DFT results

Compound & System & Functional & Remark & (+5/+4) charge transition level above the a-InGaZn4O7 VBM [eV] & (+4/+3) charge transition level above the a-InGaZn4O7 VBM [eV] & (+3/-1) charge transition level above the a-InGaZn4O7 VBM [eV] \\
\hline
N on O's site near the interface of amorphous HfO2 on amorphous InGaZn4O7 & 2.9 Å into the amorphous InGaZn4O7 from interface 2, at a site bonded to 1 Ga + 3 Zn & r2SCAN & one site in one model; the glass itself may hold the carrier; includes a wider rearrangement of the stack; not converged with the cell's size; its depth differs with its charge; the same calculation in HSE06 missed its lab check & 0.17 & 1.19 & 1.21 \\